| Crystal | Space group | Method | Cell volume per atom [A^3/atom] |
|---|---|---|---|
| Al2PbGeI2 | P3m1 | DFT-LDA | 26.7 |
| FeCo4 | Immm | PET-OMat-S (machine-learned potential) | 11.0 |
| Lu2Si4TaNbO16 | P-4m2 | MACE-MPA-0 (machine-learned potential) | 11.1 |
| K2TaNbO6 | P4/mmm | DFT-LDA | 12.4 |